Calculations on the W_Si defect in niobium silicide Nb₅Si₃ [P6₃/mcm, hexagonal] (1 out of 12) with r²SCAN yield a substitution energy of 3.0 eV. Calculations on the N_O defect (site 1 of 3) in calcium cobalt oxide Ca₂Co₃O₈ [C2/m, monoclinic] (1 out of 16) with BEEF-vdW (remark: doubtful: it includes the strain energy of another functional's geometry) yield a substitution energy of 3.5 eV. With r²SCAN, we obtain for the Cd_Au defect (next to 10 Au and 2 Sc) in Sc-Au compound ScAu₅ [P6̄2m, hexagonal] (1 out of 30) a substitution energy of -0.3 eV. With SevenNet-0 (machine-learned potential), we obtain for the Pb_In defect in gold indium antimonide Au₃In₃Sb [R3̄, rhombohedral] (1 out of 12) a substitution energy of 0.2 eV. With OFR2, we obtain for the Be_Cr defect (12-fold site) in delta-Cr (1 out of 32) a substitution energy of 0.0 eV. Calculations on Bi substituting for As in BaRh2GaAs [I4mm] (1 in 5) with HSE06 (remark: doubtful: it includes the strain energy of another functional's geometry) yield a substitution energy of 1.4 eV. Calculations on the Se_Si defect in antifluorite Mg₂Si (1 out of 16) with PBEsol+D3(BJ) (remark: doubtful: it includes the strain energy of another functional's geometry) yield a substitution energy of -1.1 eV. Calculations on the Pb_In defect (site 1 of 2) in Ca-In compound Ca₂In₃ [Fdd2, orthorhombic] (1 out of 18) with mBEEF (remark: doubtful: it includes the strain energy of another functional's geometry) yield a substitution energy of 0.0 eV.